formula	symmetry	system	functional	remark	formation energy [eV]
La₄As₃Se	P2/c, no. 13	neutral arsenic on the selenium site, 32-atom supercell, elemental reference states	WC	doubtful: it includes the strain energy of another functional's geometry	1.23